First-principles data

crystal; symmetry; system; functional; remark; result
ZnIn2SiN4; I-42m, No. 121; -; hybrid DFT (HSE06); -; formation energy -0.34 eV per atom
CuNiGe3O8; Cm; -1.5% biaxial strain in the (100) plane; DFT (r2SCAN); -; "largest spin moment on one atom 1.675 μB; mean in-plane stress, positive in tension -6.895 GPa"
Co3Cd2B2; Cmmm; -; DFT (r2SCAN); without LO-TO splitting; highest zone-center phonon 842 cm⁻¹
Li2AgF3; Immm; -; DFT (PBEsol); -; "lowest optical phonon at the zone centre (negative if imaginary) -189.2 cm⁻¹; mean electronic relative permittivity 2.926; long-wavelength refractive index (mean over directions) 1.710"
ordered In0.5Al0.25Ga0.25Se; P1, No. 1; -; DFT-LDA; doubtful: it relaxed to a cell whose proportions differ from the given one's by over 8%; formation energy -0.52 eV per atom
ordered Si0.5Sn0.5; Pmma, No. 51; +1.2% equibiaxial strain in (001); hybrid DFT (HSE06); -; calculated band gap 0.25 eV
CdBeSSe; Cm, No. 8; -; PBEsol+D3(BJ); doubtful: it includes the strain energy of another functional's geometry; formation energy -0.65 eV per atom
L12 PtNi3; Pm-3m; +1.5% biaxial strain in the (001) plane; PBEsol+DMFT; -; "largest lasting moment of a d shell in the paramagnet 0.352 μB; largest instantaneous moment of a d shell 1.059 μB; mass enhancement of the quasiparticles 2.053"
MoAlOCl4; C2/m, No. 12; -; PBEsol+DMFT; -; "largest lasting moment of a d shell in the paramagnet 0.592 μB; largest instantaneous moment of a d shell 1.756 μB; mass enhancement of the quasiparticles 1.623"
rhodium aluminide; P4/mmm, No. 123; -; DFT-LDA; -; volume 12.9 Å³ per atom
Rb3YI6; R-3, No. 148; -; DFT (PBEsol); doubtful; electron effective mass 2.36 electron masses
ordered Mg0.2Hg0.8S0.2Te0.8; I-4m2, No. 119; -; r²SCAN+D4; -; volume 32.7 Å³ per atom